First-principles data

PET-OMat-S (machine-learned potential) run on Au2 Ba1 O2 (Fddd, orthorhombic), substitutional Sr impurity at the Ba site, 1 of 6 replaced finished: substitutional energy = 0.11 eV
LDA run on In3AlP2SbAs (Cm) finished: modulus of rigidity (Hill average) = 31.21 GPa, aggregate Young's modulus Y (VRH) = 80.52 GPa, max. Γ phonon freq. (computed cell) = 378.9 cm⁻¹, Poisson's ratio (Hill) = 0.290, empirical Vickers hardness estimate = 4.712 GPa, vL (polycrystal) = 4.599 km/s
LDA run on ordered Ba1.5Sr0.5SnO4 (Cm, monoclinic) (remark: doubtful: it includes the strain energy of another functional's geometry) finished: E_f = -2.87 eV atom⁻¹
PBEsol run on C1 Ge10 Si1 (Cm, monoclinic), neutral native Ge interstitial, calculated in a cell of 36 atoms (remark: doubtful: the average over energy may be far from the value at the Fermi level itself, and can even change the other way) finished: electronic density of states near the Fermi level (within about 0.4 eV) = 0.108 states/eV per atom
r²SCAN+SOC run on Ag6 Cu1 (I4/mmm, tetragonal), substitutional Au impurity at the Ag site (site 1 of 3), 1 of 30 replaced finished: electronic density of states near the Fermi level (within about 0.4 eV) = 0.262 states/eV per atom
r2SCAN run on β′-Mg9Si5, substitutional Ag impurity at the Mg site (4-fold site), 1 of 18 replaced finished: a-axis lattice constant = 7.143 Å, unit cell dimension c = 12.16 Å, mean dopant-site bond length (CN = 4) = 2.727 Å, relative variation of the volume per atom = -0.996 %
PBEsol+DMFT run on Nb1 Si4 Ti1 (C2/m, monoclinic) finished: maximum dynamically screened moment of a d shell in the paramagnetic state = 0.076 μB, max. d-shell μ_inst = 1.704 μB, quasiparticle mass renormalization = 1.077
PBEsol run on (001) N1 V3 Zn2 surface (P4132, cubic), film thickness 6.5 Å finished: E_surf = 2.99 J/m2
EAM (force field) run on Co4 Fe4 Ni4 Pd3 Pt1 (C2/m, monoclinic) finished: V/N = 12.1 Å³/atom
r2SCAN run on Ag1 Eu1 F1 Se1, thin (101)-oriented layer, thickness ≈ 11 Å finished: computed Eg = 0.00 eV
r2SCAN run on Mg2 O8 Sn3 (C2/m, monoclinic) finished: electron band mass = 0.32 m0
r2SCAN run on Ga5As3Sb2 (I-4m2), (100) surface, 8.3 Å film finished: E_surf = 0.61 J/m2